Computed values

formula & symmetry & method & result \\
\hline
Ti3NbC2N2 & R-3m & DFT (PBEsol) & average DOS within approximately ±0.2 eV of the Fermi level 0.359 states/eV per atom \\
La₄GaSnGe₄ & P4/m, no. 83 & DFT (r2SCAN) & enthalpy of formation -0.85 eV atom⁻¹ \\